the study of adsorption in HSE06 (starting from r2SCAN's structures) gives the (001) surface of ZrOSe (space group P4/nmm) an E$_{ads}$ of CO (HSE06) of -0.35 eV.
the study of adsorption in HSE06 (starting from r2SCAN's structures) gives the (01$\bar{1}$2) surface of delafossite CuAlO$_2$ (space group No. 166) an E$_{ads}$ of CO (HSE06) of -0.23 eV.